Computed values

According to HISS, V_O+H near the interface of the HfO₂/SiO₂/Si(001) stack (model 2) (0.0 Å into the Si from interface 1, the upper (001) face of Si against SiO2) (remark: one site in one model; the same calculation in HSE06 missed its lab check) has a +1/-1 trap level above the silicon valence band edge of 1.12 eV.